DD-PBE0 on HSE06 geometries gives a Sc substitutional on Hf in monoclinic hafnium oxide (charge 0, spin 1/2, about C1 symmetry, nucleus: O with 3 Hf at 2.04 to 2.19 Å, 2.7 Å from the atom with the most spin) (remark: a lower, rearranged state exists; the sign means little, as η is near 1) an oxygen-17 quadrupole coupling constant (QCC) of -1.52 MHz. r²SCAN on HSE06 geometries predicts that interstitial H in alpha-quartz silica (P3₂21, No. 154) (charge 0, spin 1/2, about C2 symmetry, nucleus: O with 2 Si at 1.61 Å, 2.31 Å from the atom with the most spin, mean of 2 alike) (remark: this charge is never the stable one) has an oxygen-17 quadrupole coupling constant (QCC) of -5.29 MHz and an integrated spin magnetization in the atom's Voronoi volume of 0.028 electrons.